Formula, Symmetry, Method, Result
Y3TiNi8, "R3m, #160", r²SCAN, unscreened Drude plasma energy 2.45 eV; unscreened plasma energy (minimum over polarisation directions) 2.16 eV; lowest-energy plasmon 9.68 eV; plasmonic quality factor −ε_1/ε_2 at 633 nm 0.46; solar absorptance of an opaque sample 35 %; daylight transmission at 10 nm thickness 22 %
ordered Mg2.5Zn0.5Au, "Pbam, #55", r²SCAN, unscreened Drude plasma energy 6.32 eV; unscreened plasma energy (minimum over polarisation directions) 6.13 eV; lowest-energy plasmon 11.08 eV; plasmonic quality factor −ε_1/ε_2 at 633 nm 1.6; solar absorptance of an opaque sample 17 %; daylight transmission at 10 nm thickness 23 %
BaCu2Zn, "R3m, #160", r²SCAN, unscreened Drude plasma energy 5.00 eV; unscreened plasma energy (minimum over polarisation directions) 3.14 eV; lowest-energy plasmon 7.30 eV; plasmonic quality factor −ε_1/ε_2 at 633 nm 0.84; solar absorptance of an opaque sample 36 %; daylight transmission at 10 nm thickness 43 %
Hf2TiAg, P4/mmm, r²SCAN, unscreened Drude plasma energy 3.19 eV; unscreened plasma energy (minimum over polarisation directions) 2.57 eV; lowest-energy plasmon 14.42 eV; plasmonic quality factor −ε_1/ε_2 at 633 nm 0.41; solar absorptance of an opaque sample 39 %; daylight transmission at 10 nm thickness 21 %
Mg4PdPt2, "R-3m, #166", r²SCAN, unscreened Drude plasma energy 5.49 eV; unscreened plasma energy (minimum over polarisation directions) 5.02 eV; lowest-energy plasmon 7.05 eV; plasmonic quality factor −ε_1/ε_2 at 633 nm 0.83; solar absorptance of an opaque sample 29 %; daylight transmission at 10 nm thickness 30 %
ScNbNi4Al2, "P4/mmm, #123", r²SCAN, unscreened Drude plasma energy 3.98 eV; unscreened plasma energy (minimum over polarisation directions) 3.89 eV; lowest-energy plasmon 15.80 eV; solar absorptance of an opaque sample 48 %; daylight transmission at 10 nm thickness 25 %; bandwidth of hyperbolic dispersion 0.00 eV
Hf2AuZn, "P4/mmm, #123", r²SCAN, unscreened Drude plasma energy 5.48 eV; unscreened plasma energy (minimum over polarisation directions) 5.03 eV; lowest-energy plasmon 13.93 eV; plasmonic quality factor −ε_1/ε_2 at 633 nm 0.25; solar absorptance of an opaque sample 40 %; daylight transmission at 10 nm thickness 37 %
MnFeAl, P4/nmm, r²SCAN, unscreened Drude plasma energy 3.79 eV; unscreened plasma energy (minimum over polarisation directions) 2.48 eV; lowest-energy plasmon 16.89 eV; plasmonic quality factor −ε_1/ε_2 at 633 nm 0.18; solar absorptance of an opaque sample 41 %; daylight transmission at 10 nm thickness 26 %
ordered Hf0.25Zr0.75, "Pmmn, #59", r²SCAN, unscreened Drude plasma energy 3.87 eV; unscreened plasma energy (minimum over polarisation directions) 3.71 eV; lowest-energy plasmon 7.91 eV; plasmonic quality factor −ε_1/ε_2 at 633 nm 0.07; solar absorptance of an opaque sample 38 %; daylight transmission at 10 nm thickness 15 %
La3Rh4Al7, "C2/m, #12", r²SCAN, unscreened Drude plasma energy 3.38 eV; unscreened plasma energy (minimum over polarisation directions) 2.23 eV; lowest-energy plasmon 14.36 eV; plasmonic quality factor −ε_1/ε_2 at 633 nm 0.29; solar absorptance of an opaque sample 38 %; daylight transmission at 10 nm thickness 24 %
Sc2MgCu3, "P-3m1, #164", r²SCAN, unscreened Drude plasma energy 4.01 eV; lowest-energy plasmon 12.91 eV; plasmonic quality factor −ε_1/ε_2 at 633 nm 0.76; solar absorptance of an opaque sample 35 %; daylight transmission at 10 nm thickness 51 %; bandwidth of hyperbolic dispersion 0.00 eV
PdAuS2, "R-3m, #166", r²SCAN, unscreened Drude plasma energy 3.21 eV; unscreened plasma energy (minimum over polarisation directions) 3.10 eV; lowest-energy plasmon 1.12 eV; spectral width of the transmission window above the plasmon 0.00 eV; solar absorptance of an opaque sample 56 %; daylight transmission at 10 nm thickness 35 %